Crystal	Space group	Case	Functional	Result
Cs2PdTeSe	Imm2	-	r2SCAN+rVV10	density 5.53 g/cm³; energy above competing phases 12 meV/atom; cohesive energy 3.26 eV/atom
WNa2O4	Pbcn	-	r2SCAN+rVV10	calculated band gap 4.25 eV
C15 Zn2Mg	Fd-3m	-	r²SCAN	width of the hyperbolic range of photon energy 0.00 eV; chroma C* 2; lightness L* 92; redness a* -1; yellowness b* -1; least plasma energy over polarisations 6.33 eV
YSc2Se3Cl3	P2/c	-	r2SCAN+rVV10, averaged at 300 K	mean hole mass 0.65 mₑ
Mg2Mn3Se3S2	I4/mmm	-	HSE	calculated band gap 2.42 eV
YLiSe2	R3m	-	DD-r2SCANH with spin-orbit coupling	excess of the least direct gap over the band gap by DD-r2SCANH 0.92 eV
Li6Tl2P	Cmmm	-	r²SCAN	formation energy -0.45 eV per atom
MoNbTa2As4	Pmm2	-	rev-vdW-DF2	volume 17.1 Å³ per atom
2H-AgCoO2	P63/mmc	-	r2SCAN+U	volume 10.9 Å³ per atom
SnLiN	P6_3mc	-	r2SCAN+rVV10	formation energy -0.30 eV per atom
CsCl-type CaTl	Pm-3m	-	r2SCAN, from the optical spectrum	plasma energy of the free electrons 6.68 eV
Pd5HgIn4	R-3m	-	GGA-PBEsol	density 11.58 g/cm³; states at Fermi level 0.34 per eV per atom
SnSrS3	Pnma	-	r2SCAN+rVV10	mean electron effective mass 0.65 electron masses
β-HfNCl	-	-	r²SCAN	electronic permittivity 4.85
Ag2TcSc3	P4/mmm	-	r²SCAN	density 6.59 g/cm³; energy above competing phases 19 meV/atom; cohesive energy 4.29 eV/atom; states at Fermi level 0.86 per eV per atom
Hg3AuBaCs	P3m1	-	GGA-PBEsol	resistivity at 300 K 89.5 μΩ cm
ThBeN2	I-42d	-	r2SCAN+rVV10, averaged at 300 K	mean hole mass 1.03 mₑ
Ca2MgGaN3	Cm	gap: HSE06, wavelength: 589, thickness: 500	r2SCAN with independent particles and HSE06's gap, where absorption reaches 1 per μm	photon energy at which absorption reaches 1 per μm 2.09 eV
Sn2GaI5	I4/mcm	-	r2SCAN+rVV10	volume 35.6 Å³ per atom
MoBeB	Pmmm	-	r²SCAN	net magnetic moment 0.00 μB per atom
Al2Pd2Ba	I4/mmm	-	r2SCAN, for the best-conducting or the mean polarisation	energy of the lowest plasmon for the best-conducting or the mean polarisation 10.42 eV
GeOsS	Pmn2_1	-	r²SCAN	electronic permittivity 17.15; lowest optical vibration at Γ 121 cm⁻¹; highest vibration at Γ, with the longitudinal shift 446 cm⁻¹
TlYC2O6	R-3	-	r²SCAN	electronic permittivity by r2SCAN 3.05
NbInO3	Fd-3m	-	r²SCAN	net magnetic moment 0.00 μB per atom
Be2SbN3	Cmc2_1	-	HSE	volume 9.6 Å³ per atom
wurtzite ZnS	P6_3mc	temperature: 300, bands: hse06, carriers: holes, doping: 19	strained cells' stresses (r2SCAN)	longitudinal modulus, as AMSET was given it 125 GPa
Ta3CsTe3	P2_1/m	-	r2SCAN+rVV10	bulk modulus 29 GPa; shear modulus 16 GPa; Young's modulus 40 GPa
PbTl2Sr	P4/mmm	-	r²SCAN	formation energy -0.35 eV per atom
MgSr2P2	Cmc2_1	-	HSE	calculated least direct gap 2.21 eV
Ni2TiTe2	R-3m	-	r2SCAN+rVV10	net magnetic moment 0.00 μB per atom
BeLa2O4	Pnma	-	a learned potential, harmonic, on a structure that the potential relaxed and DFT didn't	lowest optical phonon at Γ (negative if imaginary) by a learned potential -72 cm⁻¹; highest phonon at Γ without the LO shift by a learned potential 853 cm⁻¹; lowest phonon among the waves that double the cell (negative if imaginary) by a learned potential -30 cm⁻¹; most imaginary phonon (negative, or 0 if there is none) by a learned potential -72 cm⁻¹; top of the phonon spectrum by a learned potential 891 cm⁻¹
Na5SbF4	P-3m1	-	r2SCAN+rVV10	calculated band gap 0.00 eV